Computed values

Compound & Symmetry & Method & Bulk modulus [GPa] \\
\hline
ordered TiS$_{1.5}$Te$_{0.5}$ & P3m1, no. 156 & r2SCAN+rVV10 & 36 \\